Calculated properties

When a (321)-oriented surface of Ca4MgPdSi2 (I4/mcm) is calculated with PBEsol, the surface energy is 0.92 J/m2. When a (310)-oriented surface of Al3CuMn2 (C2/m) is calculated with r²SCAN, the surface energy is 1.41 J/m2.